First-principles data

1. triclinic Cs3KH4S2Se2 (P1): r²SCAN+D3(BJ) (remark: doubtful: it includes the strain energy of another functional's geometry) ΔE_mix vs. P-1 Cs2H2SSe and P-1 K2H2SSe 13.33 meV atom⁻¹